Task: estimate the HSE06 result for LiZn2ScS4 [Pmn21].
Answer: theoretical bandgap 3.76 eV

Q: What does r2SCAN give for K$_{2}$LiSb$_{3}$O$_{9}$ [Pn-3]?
A: The theoretical bandgap is 2.95 eV.

Task: estimate the r2SCAN result for Fe6AlSn [P-6m2].
Answer: theoretical bandgap 0.00 eV

Task: estimate the HSE06 result for NaMoAsS [R3m].
Answer: theoretical bandgap 1.49 eV

Task: estimate the r2SCAN result for Mg$_{2}$TaO$_{4}$ [P3m1].
Answer: theoretical bandgap 0.73 eV

Q: What does GW (G0W0 from r²SCAN) give for Ba$_{2}$V$_{3}$(PF$_{6}$)F$_{18}$ [R-3] (start: r²SCAN)?
A: The theoretical bandgap is 8.12 eV.

Q: What does r2SCAN give for Li2B3O4N [I-4m2]?
A: The theoretical bandgap is 5.92 eV.

Q: What does r²SCAN+U give for LaMnF$_{6}$ [P2$_{1}$/m]?
A: The theoretical bandgap is 1.23 eV.

Task: estimate the HSE06 result for Y3Sc(OH)12 [Pm].
Answer: theoretical bandgap 5.66 eV

Task: estimate the PBEsol result for FeNb$_{6}$O$_{4}$ [P4/mmm].
Answer: theoretical bandgap 0.00 eV

Task: estimate the r2SCAN result for Y$_{6}$RhO$_{12}$ [R-3].
Answer: theoretical bandgap 0.66 eV

Q: What does HSE06 give for CuTaF6 [I4/m]?
A: The theoretical bandgap is 2.87 eV.

Task: estimate the HSEsol result for Cs$_{2}$CuGaCl$_{6}$ [Fm-3m].
Answer: theoretical bandgap 1.32 eV

Task: estimate the r²SCAN+rVV10 result for KNa$_{3}$Cr$_{4}$Te$_{8}$ [R-3m].
Answer: theoretical bandgap 0.17 eV

Task: estimate the r²SCAN+rVV10 result for BiAuHfTe4 [P63mc].
Answer: theoretical bandgap 0.00 eV

Q: What does r²SCAN+U+rVV10 give for CoSnF$_{4}$ [Pna2$_{1}$]?
A: The theoretical bandgap is 3.14 eV.